Calculated properties

Within GLLB-SC, ordered Sn₀.₅Ge₀.₅S₀.₅Se₀.₅ [Pm, monoclinic] is found to have a CBM effective mass of 0.31 m₀.
ordered Cs₀.₅Rb₀.₅MgBi [P4mm, tetragonal] was studied in PBEsol, where its CBM effective mass equals 0.07 m₀.
UO₃ [P6/mmm, hexagonal] was studied in r²SCAN (remark: doubtful), where its CBM effective mass equals 1.91 m₀.
Within r²SCAN+D3(BJ), CaTiCl₅ [C2/c, monoclinic] (remark: doubtful) is found to have a CBM effective mass of 3.33 m₀.
CI3F [Pnma] (at 6 GPa) was studied in rVV10 (remark: doubtful), where its CBM effective mass equals 0.98 m₀.
CH₄N₂Se [P4/nmm, tetragonal] (at 0.5 GPa) was studied in SOGGA11, where its CBM effective mass equals 1.05 m₀.
K₂Ga₂As₃ [P2₁/c, monoclinic] (+1.5% uniaxial strain along [100]) was studied in r²SCAN, where its CBM effective mass equals 0.19 m₀.
CuOI [Pna2₁, orthorhombic] was studied in HSE06+D3(BJ) (remark: doubtful: the gap is so narrow that the bands may be inverted), where its CBM effective mass equals 1.24 m₀.
Within r²SCAN, NbAsO₅ [P4/nmm, tetragonal] is found to have a CBM effective mass of 1.42 m₀.
YSc2Al3N6 [Cm] was studied in PBEsol, where its CBM effective mass equals 0.33 m₀.
Within r²SCAN, CaGeTe₂ [Fd-3m, cubic] is found to have a CBM effective mass of 0.32 m₀.
Within TASK, Cs2InBiBr6 [Fm-3m] is found to have a CBM effective mass of 0.23 m₀.
Y₂AsPO₆ [R3m, rhombohedral] was studied in PBEsol, where its CBM effective mass equals 1.10 m₀.
C₈H₆N₂S₆ [P2₁/c, monoclinic] (at 1.5 GPa) was studied in r²SCAN+D3(BJ)-ATM, where its CBM effective mass equals 0.53 m₀.
Within r²SCAN+D3(BJ), In7GaSe4S4 [P3m1] (at 0.5 GPa) is found to have a CBM effective mass of 0.18 m₀.
Within HSE06, SrGe₂Te₃ [P-3m1, trigonal] is found to have a CBM effective mass of 0.21 m₀.
Rb2TeCl4Br2 [I4/mmm] was studied in LDA, where its CBM effective mass equals 0.54 m₀.
S [Cmcm, orthorhombic] (at 6 GPa) was studied in vdW-DF2, where its CBM effective mass equals 0.48 m₀.
Cs₂SrBe₂F₈ [R-3m, rhombohedral] was studied in r²SCAN, where its CBM effective mass equals 0.52 m₀.
KPF₆ [R-3, rhombohedral] was studied in HISS, where its CBM effective mass equals 0.59 m₀.
Within TPSS, SrBi₂TiO₆ [R3, rhombohedral] (at 3 GPa) is found to have a CBM effective mass of 1.63 m₀.
C₄H₁₂CuN₂O₄ [P2₁/c, monoclinic] (at 1 GPa) was studied in PBEsol+U+SOC (remark: doubtful), where its CBM effective mass equals 4.77 m₀.
CaAsP [Pna2₁, orthorhombic] was studied in mBEEF, where its CBM effective mass equals 1.07 m₀.
Within r²SCAN, InGa₆P₃As₄ [R3m, rhombohedral] (+3% biaxial strain in the (0001) plane, other dimensions held) is found to have a CBM effective mass of 0.05 m₀.
Within HLE16, C9H5N [P-1] (at 1 GPa) (remark: doubtful) is found to have a CBM effective mass of 4.20 m₀.
Within r²SCAN, HfZr2Pt4Bi4 [Aem2] (remark: doubtful) is found to have a CBM effective mass of 0.24 m₀.
Within PBEsol, Al2Ti2O7 [C2/c] (at 12 GPa) is found to have a CBM effective mass of 1.82 m₀.
Ge3SiC4 [P-6m2] was studied in r²SCAN+rVV10, where its CBM effective mass equals 0.37 m₀.
Sc₅GaN₆ [C2/m, monoclinic] (+1% biaxial strain in the (001) plane) was studied in SCAN (remark: doubtful), where its CBM effective mass equals 0.33 m₀.
Within r²SCAN, Sr₂RuBiO₆ [Fm-3m, cubic] is found to have a CBM effective mass of 1.74 m₀.
Within optB88-vdW, C₂H₃AgClN [P2₁/m, monoclinic] (at 0.5 GPa) is found to have a CBM effective mass of 1.82 m₀.
Within PBEsol, Be₂Zn₃Se₃Te₂ [R3m, rhombohedral] is found to have a CBM effective mass of 0.13 m₀.